DFT results

freestanding HfO₂ membrane with (001) faces and 6 cation layers, derived from the polar oIII polymorph (Pca2_1), P along [001], 1×2 supercell, 2 each of OH⁻ on the (+) polar surface and H⁺ on the (−) polar surface, Hf-site doping with 2 Nd plus 1 O vacancy per 52 Å² supercell, Nd in cation layer 1 counted from the (+) surface
functional: r2SCAN+rVV10
remark: this method missed its lab check; the doped film is only metastable with the dopants in the middle
segregation energy from the film's middle (negative if favorable): -0.713 eV per Nd